DFT results

Crystal, Space group, Case, Method, Result
PbSnSe₂, "Amm2, No. 38", +2% [010] uniaxial strain, DFT (LDA), theoretical energy gap 0.34 eV
MoSi2-type Cr₂Al, -, +0.5% [001] uniaxial strain, DFT (r2SCAN), "density of states within about 0.2 eV of the Fermi energy 0.779 states/eV per atom; mean Fermi velocity ⟨v_F⟩ 3.037 10⁵ m/s; E_strain 0.230 meV atom⁻¹; σ (uniaxial, tension positive) 1.231 GPa"
Ir₈AgAu, "P2/m, No. 10", -, DFT-PBEsol, minimum optical phonon frequency ω_min at the Γ point (imaginary modes negative) 62.63 cm-1
RaHg₂P₂, "P3̄m1, No. 164", -, PET-MAD-S 1.6 (machine-learned potential), cell volume per atom 27.4 A^3/atom
HfBi₂Sb, "Cmc2₁, No. 36", -, DFT-PBEsol, K_0 75 GPa
Sn₄Co₂PdNi, "Amm2, No. 38", -, PET-OMat-S (machine-learned potential), modulus of rigidity (Hill average) 24.63 GPa; VRH Young's modulus 68.04 GPa; VRH Poisson's ratio 0.381; v_L (polycrystal) 3.781 km s⁻¹; polycrystalline shear wave velocity 1.656 km s⁻¹; Debye temperature derived from elastic moduli 214.4 K
Ag₆PNbS₈, "P4̄m2, No. 115", -, hybrid DFT (HSE06), mass density 3.457 g/cm3; average nearest-neighbor distance 2.324 Å; a 8.866 Å; cell length c 6.279 Å; mean distance d_avg of the 4 nearest atoms from the P site 2.051 Å
Cd2Y4Au4ZnAgIn6, Imm2, -, DFT-PBEsol, density of states within about 0.4 eV of the Fermi energy 0.332 states/eV per atom